Computed values

crystal & system & functional & remark & Bader charge of Ni (ground state) [e] & Bader charge of Ni (with the core hole, counting its charge) [e] \\
\hline
clean NiSi(010) slab (Miller indices referred to the Pnma cell with b shortest) & surface Ni atom (bonded to 4 Si, and to Cl of the adsorbate; 0.2 Å above the adsorbate-free surface's top heavy atom) beside reacted TaCl5 (split into Cl3Ta (on Ni and Si) and 2 × Cl (on Si)), surface coverage 0.89 nm⁻² & r2SCAN on r2SCAN+rVV10 geometries & the thin slab distorts; the surface is metastable, as it has a lower form; other products may be lower & -0.29 & 0.07 \\